Simulation summary

## hydrogen impurity at the CSL Σ9 (114)[1-10] symmetric tilt boundary in fcc rhodium, preferred segregation site, areal solute density 1/1.23 nm⁻²
r²SCAN results
shortest H-Rh distance from the solute: 1.82 Å
Bader charge of the H solute: -0.12 e
Voronoi volume of the H solute: 8.0 Å³

## Al3Sc in Pm-3m, interstitial Cl, under 1 bar each of HCl and H2, if no compound forms
r2SCAN+rVV10 on rescaled r2SCAN geometries results
remark: not checked against measurements
log10 of the solubility in Cl atoms per host atom (100 °C): -60.5
log10 of the solubility in Cl atoms per host atom (400 °C): -35.2
log10 of the solubility in Cl atoms per host atom (800 °C): -23.5

## amorphous In-Ga-Zn oxide (In:Ga:Zn = 5:1:3), In atom (bonded to 6 O; 2.80 Å from the defect) at interstitial H (charge -1; as a hydroxyl; nearest metals Zn at 2.7 Å, In at 2.8 Å, In at 2.8 Å, In at 2.8 Å and Zn at 2.9 Å)
LAK on r2SCAN geometries results
remark: such values missed their lab check, which had only other elements; a learned potential made the glass; it may ionize in a larger cell; metals trap two of the electrons, and in HSE06 such forms are almost never as stable as charge +1; includes a lasting rearrangement of the glass
quadrupole coupling C_Q of ¹¹⁵In: -299 MHz

## gaseous TaF5(OH2), name: aquapentafluorotantalum
ωB97M-V without VV10//ωB97X-D3(BJ) results
dipole moment: 4.37 D

## amorphous SiO2 surface with an OH density of 4.1 nm⁻², reaction [C7H17NO2Si]H* + Ru(EtCp)2 → [C7H17NO2Si]Ru(EtCp)* + EtCpH (Ru(EtCp)2 = bis(ethylcyclopentadienyl)ruthenium) at a full inhibitor layer of (3-aminopropyl)triethoxysilane (bound by APTES + H* → SiC7H18NO2* + C2H6O; 1.4 per nm²), less one molecule per cell,, surface cell area 1.45 nm², p = 10 Pa
transition-state theory on optB88-vdW//r2SCAN+rVV10 results
remark: not checked against measurements; an unconfirmed saddle; one patch of a glass that a learned potential made; the slab has a lower form; with estimated vibrations
log10 of the rate constant of the reaction from the adsorbed state in s⁻¹ (250 °C): -16.9

## perovskite-structured NaTaO3, (001) film, biaxial ε∥ = 0%, SG Pnma, pc axes a ≤ b, monodomain, 0 K, const. strain
LDA results
remark: the same calculation in r2SCAN+rVV10 missed its lab check; the soft mode is very sensitive to the pseudopotentials
permittivity between fields of ±1 MV/cm (normal to the film): 99.2
polarization induced by 1 MV/cm (normal to the film): 8.70 μC/cm²
energy density stored at 1 MV/cm (normal to the film): 4.16 J/cm³

## alpha-As2Se3, B at an interstitial site
HSE06 results
remark: a charge may not be stable; a lower state may be missing; this method missed its lab check
highest stable charge: 3 e

## H_i in a-In-Ga-Zn-O (In:Ga:Zn = 1:3:6), site-averaged value
HISS results
remark: a learned potential made the glass; not checked against measurements; leaves out levels buried in the valence band, so may be too shallow; some of its traps are shallow in r2SCAN, and may ionise in a larger cell
filled Kohn-Sham defect level relative to the conduction band minimum (charge -1, as a hydroxyl beside two trapped electrons): -1.58 eV

## corundum (Al2O3), C incorporated on the Al sublattice, charge 0, spin 1/2, about C3 symmetry, nucleus: C with 3 O at 1.40 Å, part of the defect and with the most spin
r2SCAN on HSE06 geometries results
remark: in a test radical the isotropic part was over 25% off the all-electron value
isotropic ¹³C hyperfine coupling a: 604 MHz
axial ¹³C hyperfine coupling b (A∥ = a + 2b): 85.0 MHz

## free-standing rock-salt (Fm-3m) MgO(110) slab with 10 cation layers, 2×2 lateral supercell (A = 50 Å²), top and bottom surfaces each carrying 5 HF
r2SCAN+rVV10 results
remark: not checked against measurements; some molecules are loosely bound and turn easily; sensitive to the arrangement of H
magnitude of the difference between its faces' vacuum levels: 0.02 eV
change in ionisation energy from the bare film (from the bulk band edge, mean of both faces): 2.08 eV

## first transition state in the aqueous cleavage of the Ti-N bond of Ti(NH2)3-NHTi(NH2)3 (a cluster model of a nitrogen-rich nitride of Ti) by H2O2 (keeping its O-O bond), 3 further explicit waters, etchant at 1 mol/L, a path on which the metal first binds the new group; at this point: Ti-O forms and H transfer
B3LYP-D4/C-PCM results
Ti-N distance (bond to the leaving group): 2.166 Å
magnitude of the imaginary frequency: 883 cm-1
Ti-O distance (forming bond): 2.652 Å
angle between the forming bond and the bond to the leaving group: 87 degrees

## wurtzite-type AlN with zinc substituted on 25% and zirconium on 25% of the cation sites, cell and ions relaxed to zero stress, single Al24Zn12Zr12N48 SQS cell
LDA results
static permittivity perpendicular to c (at fixed strain): 11.54
static permittivity along c (at fixed strain): 18.84

## amorphous InGaZnO4 of low density (5.53 g/cm³), Ga atom (bonded to 4 O; 3.11 Å from the defect) at an O vacancy holding two H (charge 0; as two H on metals; the missing O was bonded to 2 In and 2 Zn; nearest metals In at 2.0 Å, Zn at 2.2 Å, In at 2.3 Å, Zn at 2.5 Å and Zn at 3.5 Å)
r²SCAN results
remark: such values missed their lab check; a learned potential made the glass
quadrupole coupling C_Q of ⁷¹Ga: 20.1 MHz
field-gradient asymmetry η: 0.65

## second intermediate in the aqueous cleavage of the Si-H bond of Si(GeH3)3-H (a cluster model of SiGe) by OH⁻, 3 further explicit waters, etchant at 1 mol/L, associative path; at this point: with the bond broken and a new group on the center
ωB97M-V/SMD//B3LYP-D4 results
intrinsic atomic orbital charge on the central Si: 0.63 e
intrinsic atomic orbital charge on the leaving H: -0.50 e
Si-O Wiberg bond order (new bond): 0.79

## Mo + Ba system (two neutral atoms in free space), most stable electronic state found, E = 0 for the dissociated atoms
scalar-relativistic LDA results
remark: not checked against measurements
interaction energy (0.8 Å apart): 640.4 eV
interaction energy (0.9 Å apart): 406.4 eV
interaction energy (1 Å apart): 263.7 eV
interaction energy (1.1 Å apart): 171.0 eV
interaction energy (1.2 Å apart): 112.2 eV
interaction energy (1.3 Å apart): 72.94 eV

## one iridium atom on free-standing graphene with a double vacancy whose 4 edge atoms are replaced by nitrogen, adsorbed state, relaxed
r2SCAN+rVV10 results
Bader charge of Ir: 0.97 e
shortest Ir-N distance: 1.94 Å